First-principles data

CaMnFeHfO6 [P21, no. 4] was studied in DFT (r2SCAN), where its lead of the best altermagnetic order over the best other equals -19.7 meV per magnetic atom. MnO [P42/mnm, no. 136] was studied in r2SCAN+U, where its lead of the best altermagnetic order over the best other equals -3.7 meV per magnetic atom. V2SiO4 [Fd-3m] was studied in r2SCAN+U, where its lead of the best altermagnetic order over the best other equals -7.4 meV per magnetic atom. Within r2SCAN+U, CuZnO2 [Pna21] is found to have a lead of the best altermagnetic order over the best other of -0.1 meV per magnetic atom.